Computed values

MACE-MPA-0 (machine-learned potential) predicts that a sheet of SnHfPtSe6 (remark: doubtful: the cell and its end members may not have kept one structure) has an alloy formation energy referenced to the corresponding SnPt$_{2}$Se$_{6}$ and SnHf$_{2}$Se$_{6}$ sheets of 29.38 meV per atom.